Calculated properties

Compound & Space group & Method & Result \\
\hline
K2U2HfS6 & C2/m & r2SCAN+rVV10 & net moment 0.55 μB/atom \\
BrI$_7$Sc$_3$ & P3m1 & r2SCAN+rVV10 & electrons per atom (filled shells, Sc 3d) 1.7; band centre from the Fermi level (filled shells, Sc 3d) -3.67 eV; electrons per atom (filled shells, I 5p) 5.3; band centre from the Fermi level (filled shells, I 5p) -3.83 eV; electrons per atom (filled shells, Br 4p) 5.4; band centre from the Fermi level (filled shells, Br 4p) -5.51 eV \\
As$_4$Ni$_3$ScSr$_2$ & P$\bar{4}$m2 & r2SCAN & field gradient Vzz (Sr) 0.94 ×10²¹ V/m²; field gradient's asymmetry (Sr) 0.15; quadrupole coupling size (Sr) 6.95 MHz; highest NQR line (Sr) 1.16 MHz; field gradient Vzz (Sc) 1.11 ×10²¹ V/m²; field gradient's asymmetry (Sc) 0.00 \\
CoGe$_2$Mg & Cmcm & r2SCAN & electrons per atom (filled shells, Co 3d) 8.1; band centre from the Fermi level (filled shells, Co 3d) -1.83 eV; electrons per atom (filled shells, Ge 4s) 1.5; band centre from the Fermi level (filled shells, Ge 4s) -8.88 eV; electrons per atom (filled shells, Ge 4p) 3.1; band centre from the Fermi level (filled shells, Ge 4p) -3.97 eV \\
Ga$_2$MgPdSr & Imm2 & r2SCAN & mean Bader charge (Sr) 1.37 e; mean Bader charge (Mg) 1.47 e; mean Bader charge (Pd) -1.47 e; mean Bader charge (Ga) -0.69 e \\
AmCl$_6$Cs$_2$Li & Fm$\bar{3}$m & r2SCAN+rVV10 & mean Bader basin volume (Cs) 37.1 Å³; mean Bader basin volume (Li) 3.7 Å³; mean Bader basin volume (Am) 19.2 Å³; mean Bader basin volume (Cl) 32.0 Å³ \\
FrGdO$_2$ & P6$_3$/mmc & r2SCAN & nearest neighbours (Gd–O) 2.38 Å; nearest neighbours (Fr–O) 3.15 Å \\
Cu1 Dy2 O14 S2 Te2 & P$\bar{1}$ & r2SCAN+U & field gradient Vzz (Cu) -18.5 ×10²¹ V/m²; field gradient's asymmetry (Cu) 0.42; quadrupole coupling size (Cu) 98.7 MHz; highest NQR line (Cu) 50.7 MHz; field gradient Vzz (Te) -49.4 ×10²¹ V/m²; field gradient's asymmetry (Te) 0.19 \\
MnP4O12 & P21/c & HSE06 & sizes of the largest moments within atomic spheres (Mn) 2.56 μB \\
B$_2$FeNiO$_6$ & R$\bar{3}$ & r2SCAN & Curie temperature 164 K; mean field temperature 244 K; Curie Weiss temperature 171 K; magnon bandwidth 146 meV \\
Sc6Co2In & Immm & r2SCAN & states at the Fermi level per eV per atom of its element (Sc 3d) 0.74; states at the Fermi level per eV per atom of its element (Co 3d) 0.48; states at the Fermi level per eV per atom of its element (In 5s) 0.015; states at the Fermi level per eV per atom of its element (In 5p) 0.19 \\
InNiPt$_2$ & P4/mmm & r2SCAN & quadrupole coupling size (In) 48.3 MHz; highest NQR line (In) 8.04 MHz \\